Computed values

| formula | space group | case | functional | remark | average high-frequency dielectric constant | direction-averaged n(0) |
|---|---|---|---|---|---|---|
| Sc$_4$S$_2$TeSeH$_4$ | C2/m | - | PBEsol | doubtful | 12.97 | 3.601 |
| HgBe$_3$Te$_4$ | P$\bar{4}$3m | -3% (110) biaxial strain | PBEsol | doubtful | 9.616 | 3.101 |